LAK with a full core hole on r²SCAN geometries predicts that an O atom (neighbours Ga at 1.90 Å (which has 4 O), In at 2.24 Å (5 O), In at 2.25 Å (6 O), In at 2.37 Å (5 O)) in amorphous-phase InGaZnO4 (pristine structure from quench run 3, 1 eV line broadening, absolute energy scale set by the measured peak of ZnO) (remark: not checked against measurements; a learned potential made the glass) has a peak cross-section of the O K-edge absorption (1st of 3 peaks) of 1.07 Mb, a peak cross-section of the O K-edge absorption (2nd of 3 peaks) of 0.77 Mb and a peak cross-section of the O K-edge absorption (3rd of 3 peaks) of 0.32 Mb.